First-principles data

r²SCAN+rVV10 predicts that the reaction Ru(dmbd)(CO)3 → RuC9H10O3(NH2)* (in which the surface's Si-N bond parts, with what it took from the surface in brackets; Ru(dmbd)(CO)3 = tricarbonyl(2,3-dimethylbutadiene)ruthenium) at a full inhibitor layer of acetic acid (bound by AcOH + NH2* → C2H3O2* + NH3; 4.3 per nm²), less one molecule per cell, on non-crystalline Si3N4 with 4.3 surface NH2 and 4.3 surface NH per square nanometer (slab cell with a surface area of 1.16 nm²) (remark: not checked against measurements; an unconfirmed saddle; its edge-sharing tetrahedra may be unusually reactive; one patch of a glass that a learned potential made; the slab has a lower form) has a transition-state energy (relative to the separated reactants) of 0.89 eV, an activation barrier (from the adsorbed state) of 1.67 eV and a shift of the transition-state energy by the inhibitor (inhibited less uninhibited surface, each at its best site) of -0.11 eV.